DFT results

According to r2SCAN, AuCuGa2O4 (11-20) (space group P-6m2, #187) (AuCuGa2O4-terminated, with AuCuGa2O4 beneath) has a directionally averaged tensile surface stress of 1.1 N/m.
At the HSE06 level, Va_O in Cl2O2U (space group Pnma, #62) (4c site (0.3, 0.25, 0.94)) (remark: further charges may be stable) shows a (+/0) level relative to the valence band maximum of 1.62 eV and a (+/0) level's depth below the conduction band minimum of 1.81 eV.
According to DD-RSH-CAM, interstitial H in TiSnO3 (space group P21/m) has a (+/0) level relative to the valence band maximum of 2.09 eV and a (+/0) level's depth below the conduction band minimum of 1.62 eV.
According to r2SCAN with HSE06 band edges, F vacancy in BaAlF5 (space group P21/c) (site 4e at 0.43 0.62 0.45) has a ZPL energy for hole capture by the 0 charge state of 7.41 eV, a Franck–Condon shift for hole capture at charge 0 of 2.44 eV, a mean phonon energy Eph for capture of a hole by the 0 charge state of 51 meV, a lower-bound Huang-Rhys factor for capture of a hole by the defect with charge 0 of 48.0, a classical hole capture barrier (q = 0) of 2.53 eV and a photoluminescence peak energy for radiative recombination of a valence-band hole with the defect in charge state 0 of 4.97 eV.
At the r2SCAN+U level, α-Fe2O3 (10-11) (space group R-3c, #167) (O-terminated, with Fe beneath) shows a surface formation energy of 1.56 J/m^2. In the lab, Fe2O3 (haematite, R-3c) shows a mean surface energy of 1.357 J/m² (surface free energy in vacuo).
According to DD-RSH-CAM, Ga_Sc in GaO6Sc3 (space group R-3, #148) has a (2+/0) level relative to the valence band maximum of 1.81 eV and a (2+/0) level's depth below the conduction band minimum of 6.01 eV.
According to r2SCAN, Sr on Hf's site next to W on Hf's site in HfZrO4 (space group Pc) (an ordered alloy) (remark: the host may rearrange around Sr_Hf–W_Hf(+2)) has an Eb ((Sr_Hf–W_Hf)^2+ formed from Sr_Hf^0 + W_Hf^2+, positive means attraction) of 0.44 eV.
According to r2SCAN+rVV10 with HSE06 band edges, In on Al's site in InAl3Sb4 (space group P-43m) (in the growth that favours it most) has a defect formation energy E^f for a mid-gap Fermi level of -0.01 eV.
According to HSE06, C4H14Br4N2Pb (-111) (space group P-1, #2) (Br-terminated, with HBr, 4 H, H2Br, H, C, HBr, N and C2NH3 beneath, from the bulk band edges) has an electron affinity χ of 3.07 eV.
According to r2SCAN+rVV10, F9MoOSb (10-2) (space group P21/c, #14) (F-terminated, with F beneath, from the bulk band edges) has an electron affinity χ of 6.12 eV.
At the r2SCAN+rVV10 level, AgC2N3 (011) (space group Pnma, #62) (CN2-terminated, with AgC beneath) shows a surface formation energy of 0.18 J/m^2.
According to r2SCAN with HSE06 band edges, Pt_i in O2Zr (space group P42/nmc, #137) (remark: further charges may be stable) has a (5+/4+) level relative to the valence band maximum of 1.25 eV, a (5+/4+) level's depth below the conduction band minimum of 4.46 eV, a (4+/2+) level relative to the valence band maximum of 2.53 eV, a (4+/2+) level's depth below the conduction band minimum of 3.17 eV, a (2+/0) level relative to the valence band maximum of 3.40 eV and a (2+/0) level's depth below the conduction band minimum of 2.31 eV.
At the r2SCAN+rVV10 with HSE06 band edges level, C_O in ε-MoO3 (crystallographic site 2e, x/a = 0.23, y/b = 0.25, z/c = 0.45) shows a (4+/3+) level relative to the valence band maximum of 1.46 eV and a (4+/3+) level's depth below the conduction band minimum of 1.82 eV.
According to r2SCAN, a random alloy of Ga0.1In0.9TaO4 (space group P2/c) has a mean nearest-neighbor Ga–O bond distance of 2.03 Å and a mean nearest-neighbor In–O bond distance of 2.17 Å.
At the DD-RSH-CAM level, Va_As in ordered InAs0.75P0.25 (space group Pmm2, #25) (1c site (0.5, 0, 0.25)) (remark: further charges may be stable) shows a (3+/+) level relative to the valence band maximum of 0.19 eV, a (3+/+) level's depth below the conduction band minimum of 0.51 eV, a (+/−) level relative to the valence band maximum of 0.69 eV and a (+/−) level's depth below the conduction band minimum of 0.01 eV.
At the HSE06 level, Cl_Se in AuCuSe4 (space group P21/m, #11) (crystallographic site 2e, x/a = 0.65, y/b = 0.25, z/c = 0.07) (remark: further charges may be stable) shows a (+/0) level relative to the valence band maximum of 0.47 eV and a (+/0) level's depth below the conduction band minimum of 0.02 eV.
According to HSE06, Ge_Ga-C_Ga in GaN (remark: shallow levels aren't counted) has a highest stable q of 2 e and a lowest stable net charge of 1 e.
At the r2SCAN on a learned potential's paths level, silicon vacancy diffusion in CuLa2NiSi4 (space group Amm2, #38) (path: the easiest) shows a migration barrier Em of 1.47 eV.
At the r2SCAN level, AlBaFGe (100) (space group P4/nmm, #129) (AlBaFGe-terminated, with AlBaFGe beneath) shows a directionally averaged tensile surface stress of 0.2 N/m.
According to r2SCAN, Tutton salt Tl2Zn(SO4)2·6H2O (010) (O-terminated, with H beneath) has an outward relaxation of surface O atoms relative to the slab center of -0.07 Å.
At the HSE06 level, GeNi4O8Ti (111) (space group F-43m, #216) (terminated by a half layer of Ni, with 4 O and Ge beneath, from the bulk band edges) shows an electron affinity χ of 1.28 eV.
According to r2SCAN with HSE06 band edges, Cu_i in α-O4SZn (remark: further charges may be stable; By its imaginary polar vibration the perfect crystal would distort at 0 K, and these numbers are for the undistorted form) has a number of unpaired electrons in the +3 charge state of 0.00, a number of unpaired electrons in the +2 charge state of 1 and a number of unpaired electrons in the +1 charge state of 0.00.
At the r2SCAN level, N5Ti4 (110) (space group I4/m, #87) (Ti-terminated, with N beneath and, on the other side, N-terminated, with Ti beneath) shows an average surface energy of 1.87 J/m^2 and a mean direction-averaged surface stress (tensile positive) of 0.5 N/m.
According to HSE06, the (110) surface of Ba2Pt3O8 (space group C2/m) (ending in O over O and Ba, from the bulk band edges) has an IP of 4.22 eV.